{"formula": "In₄GaP₄As", "sg": "Cm", "case": "(001)-plane biaxial strain: +2%", "xc": "GLLB-SC", "direction-averaged hole mass m_h (harmonic mean) [m_0]": 0.159}
{"formula": "SnGe₂STe₂", "sg": "Cm", "case": "uniaxially strained by +1% along [010]", "xc": "GGA-PBE", "remark": "doubtful", "direction-averaged hole mass m_h (harmonic mean) [m_0]": 0.173}
{"formula": "Na₃VAs₂Cl₂", "sg": "Fmm2", "xc": "r²SCAN", "direction-averaged hole mass m_h (harmonic mean) [m_0]": 1.034}
{"formula": "AlBN₂", "sg": "Cm", "case": "(001)-plane biaxial strain: +1%", "xc": "GGA-PBEsol", "remark": "doubtful", "direction-averaged hole mass m_h (harmonic mean) [m_0]": 0.957}
{"formula": "K₂SiO₃", "sg": "Cmc2₁", "xc": "GGA-PBE", "remark": "doubtful", "direction-averaged hole mass m_h (harmonic mean) [m_0]": 8.961}
{"formula": "ZnSiN₂", "sg": "R3m", "xc": "LDA", "direction-averaged hole mass m_h (harmonic mean) [m_0]": 0.666}
{"formula": "novgorodovaite (CaCH₂O₃Cl)", "xc": "GGA-PBEsol", "remark": "doubtful", "direction-averaged hole mass m_h (harmonic mean) [m_0]": 2.774}
{"formula": "InGaAsCl", "sg": "R3m", "xc": "r²SCAN", "direction-averaged hole mass m_h (harmonic mean) [m_0]": 0.294}
{"formula": "zinc-blende ZnSe", "sg": "F4̄3m", "case": "+3.6% equibiaxial strain in (001), other strain components zero", "xc": "GGA-PBEsol", "direction-averaged hole mass m_h (harmonic mean) [m_0]": 0.191, "strain-induced change in total energy [meV per atom]": 22.75, "mean in-plane stress σ_∥ (positive = tensile) [GPa]": 4.354, "expt.": "unstrained ZnSe (F-43m): hole mass = 0.6 m_e (density-of-states)"}
{"formula": "SrPbTi₂O₆", "sg": "P4/mmm", "case": "(001)-plane biaxial strain: +2%", "xc": "GGA-PBE", "remark": "doubtful", "direction-averaged hole mass m_h (harmonic mean) [m_0]": 1.704}
{"formula": "AlNO₄", "sg": "P6₃mc", "xc": "r²SCAN", "remark": "doubtful", "direction-averaged hole mass m_h (harmonic mean) [m_0]": 1.758}
{"formula": "15R-SiC", "sg": "R3m", "case": "(0001)-plane biaxial strain: -1%", "xc": "GFN1-xTB (tight binding)", "direction-averaged hole mass m_h (harmonic mean) [m_0]": 1.019, "strain-induced change in total energy [meV per atom]": 3.530, "mean in-plane stress σ_∥ (positive = tensile) [GPa]": -5.090, "expt.": "unstrained SiC (α, P63mc): hole mass = 1 m_e (weighted average)"}